Simulation summary

Q: What does G0W0 from r2SCAN (with r2SCAN's spin-orbit coupling added) give for AgCd2GaS4 [Pmn21]?
A: The calculated energy difference between the lowest direct and fundamental quasiparticle gaps (G₀W₀ including spin–orbit coupling) is 0.00 eV.

Q: What does G0W0 from r2SCAN (with r2SCAN's spin-orbit coupling added) give for wurtsalt ZrZnN2?
A: The calculated energy difference between the lowest direct and fundamental quasiparticle gaps (G₀W₀ including spin–orbit coupling) is 0.71 eV.

Task: estimate the G0W0 from r2SCAN (with r2SCAN's spin-orbit coupling added) result for AlSiTe3 [P-31m, trigonal].
Answer: calculated energy difference between the lowest direct and fundamental quasiparticle gaps (G₀W₀ including spin–orbit coupling) 0.17 eV